PBEsol run on B2 VRu in Pm-3m finished: density of states within about 0.4 eV of the Fermi energy = 1.625 states/eV per atom
r2SCAN run on Au1 Ga1 N2 Zr4 in No. 187 finished: density of states within about 0.4 eV of the Fermi energy = 0.449 states/eV per atom
r²SCAN+SOC run on C4 Mo1 Si2 Ti5 in No. 156 finished: density of states within about 0.4 eV of the Fermi energy = 0.299 states/eV per atom
rMGGAC run on Cu4 Ga6 Y1 in No. 187, Si-for-Ga substitution (Si_Ga) (12-fold site), x_Si = 16.7% (remark: doubtful: the run may have ended in a false, metastable or unconverged electronic or spin state) finished: density of states within about 0.4 eV of the Fermi energy = 0.282 states/eV per atom
HISS run on HfZrBi in I4mm finished: density of states within about 0.4 eV of the Fermi energy = 0.557 states/eV per atom
r²SCAN+rVV10 run on L10 VIr finished: density of states within about 0.4 eV of the Fermi energy = 1.004 states/eV per atom
SCAN run on As3 Yb4 in No. 220 finished: density of states within about 0.4 eV of the Fermi energy = 0.609 states/eV per atom
HSE06 run on Nb3 Si2 in No. 127 finished: density of states within about 0.4 eV of the Fermi energy = 0.458 states/eV per atom
HSEsol run on La4 Ni3 Sb8 in No. 115, neutral missing Sb atom (v_Sb) (site 3 of 4), 30-atom supercell finished: density of states within about 0.4 eV of the Fermi energy = 0.479 states/eV per atom
LAK run on Ga2 Mn1 in No. 123 finished: density of states within about 0.4 eV of the Fermi energy = 0.423 states/eV per atom, spin polarization around the Fermi energy = -21.57 %, maximum site-projected spin moment = 2.677 Bohr magnetons
r2SCAN run on La1 Mg1 Ru1 in No. 157 finished: density of states within about 0.4 eV of the Fermi energy = 0.558 states/eV per atom
HSE06 run on ScHfPd6 in P4/mmm, Co substituting for Pd (next to 8 Pd and 4 Sc), 1 in 24 (remark: doubtful) finished: density of states within about 0.4 eV of the Fermi energy = 0.135 states/eV per atom
rVV10 run on In3 Se4 in No. 166, Hf-for-In substitution (Hf_In) (6-fold site), 1 out of 12 finished: density of states within about 0.4 eV of the Fermi energy = 0.361 states/eV per atom
HSE06 run on As2 Se3 Si1 Y6 in No. 12, neutral missing As atom (v_As), 36-atom supercell finished: density of states within about 0.4 eV of the Fermi energy = 0.275 states/eV per atom
OFR2 run on In1 Ir2 Mg1 in No. 225, Cd-for-Mg substitution (Cd_Mg), 1 out of 8 finished: density of states within about 0.4 eV of the Fermi energy = 0.349 states/eV per atom
rev-vdW-DF2 run on B1 Mg2 Ni3 in No. 166, Al-for-Ni substitution (Al_Ni), 1 out of 12 finished: density of states within about 0.4 eV of the Fermi energy = 0.415 states/eV per atom
optB88-vdW run on MgAuIn in F-43m, Cd substituting for In, 1 in 16 (remark: doubtful) finished: density of states within about 0.4 eV of the Fermi energy = 0.428 states/eV per atom
vdW-DF-C09 run on Cu1 Rh1 Sc1 Si2 in No. 119, neutral Cu-on-Rh antisite (Cu_Rh), 25-atom supercell finished: density of states within about 0.4 eV of the Fermi energy = 0.502 states/eV per atom
r2SCAN run on Sc1 Se2 Y1 in No. 123, P-for-Se substitution (P_Se) (next to 2 Sc and 4 Y), 1 out of 16 finished: density of states within about 0.4 eV of the Fermi energy = 0.582 states/eV per atom
r2SCAN run on Au1 Nb7 in No. 123, neutral Au-on-Nb antisite (Au_Nb) (site 2 of 3), 32-atom supercell finished: density of states within about 0.4 eV of the Fermi energy = 0.902 states/eV per atom
HSEsol run on Zr3Mo3N4 in R32, Ti substituting for Zr, 1 in 12 finished: density of states within about 0.4 eV of the Fermi energy = 0.366 states/eV per atom
AM05 run on In7 N2 P2 Sb3 in No. 160, neutral missing In atom (v_In) (site 1 of 7), 42-atom supercell finished: density of states within about 0.4 eV of the Fermi energy = 0.193 states/eV per atom
TM run on In4PSb3 in R3m, neutral Sb interstitial, 32-atom cell (remark: doubtful: a label or description may not fit the structure that was computed) finished: density of states within about 0.4 eV of the Fermi energy = 0.126 states/eV per atom
HSE06 run on distrontium cuprate in No. 71, Na-for-Sr substitution (Na_Sr), 1 out of 10 finished: density of states within about 0.4 eV of the Fermi energy = 0.070 states/eV per atom
PBEsol run on Pd1 Sn3 Sr2 in No. 69, Li-for-Pd substitution (Li_Pd), 1 out of 4 finished: density of states within about 0.4 eV of the Fermi energy = 0.439 states/eV per atom
PBEsol run on Er1 Mn2 Si2 in No. 139, Hf-for-Er substitution (Hf_Er), 1 out of 5 finished: density of states within about 0.4 eV of the Fermi energy = 1.298 states/eV per atom, spin polarization around the Fermi energy = -56.26 %, total spin magnetic moment of the cell = 27.97 Bohr magnetons, maximum site-projected spin moment = 2.596 Bohr magnetons
r2SCAN run on hexagonal Ti3Sn finished: density of states within about 0.4 eV of the Fermi energy = 1.110 states/eV per atom
r2SCAN run on Cu1 Ir3 Y4 in No. 123 finished: density of states within about 0.4 eV of the Fermi energy = 0.482 states/eV per atom
PBEsol run on Ag1 Ir1 Mo1 W1 in No. 25 finished: density of states within about 0.4 eV of the Fermi energy = 0.731 states/eV per atom
BEEF-vdW run on Ge1 Pd9 Ti2 in No. 123, neutral Ge-on-Ti antisite (Ge_Ti), 48-atom supercell finished: density of states within about 0.4 eV of the Fermi energy = 0.405 states/eV per atom
rSCAN run on Au1 Ca2 Ge4 Ir3 in No. 115 finished: density of states within about 0.4 eV of the Fermi energy = 0.529 states/eV per atom
r2SCAN run on C2 Hf1 W2 in No. 166, neutral native W interstitial (W_i), 35-atom supercell finished: density of states within about 0.4 eV of the Fermi energy = 0.410 states/eV per atom